DFT results

tetragonal FrNa2NbS4 (I-42m)
functional: r²SCAN+rVV10
electron effective mass m_n* (density of states): 1.1 m0
effective conduction band density of states (300 K): 3e+19 cm⁻³
gap to the next-higher conduction band: 0.21 eV
effective mass of holes: 2.0 m0
density-of-states mass m_d* for holes: 3.8 m0
VB effective density of states at 300 K: 1.8e+20 cm⁻³